{"compound": "Hf2CoN2", "space_group": "I4/mmm", "method": "PET-OMat-S (machine-learned potential)", "volume per atom [Å³/atom]": 12}